1. Fe-Ga-Al compound Fe6Ga2Al (space group C2/m): r²SCAN volume 13 Å³ per atom